DFT results

compound  space group  system  method  formation energy [eV]
WMo3S8  Pmm2  neutral W interstitial, 24-atom cell, from the pure elements  MACE-MPA-0+D3(BJ) (machine-learned potential)  1.37